Simulation summary

Calculations on CsGe2PtRh in I-4m2 with r²SCAN yield a net magnetic moment of 0.00 μB per atom.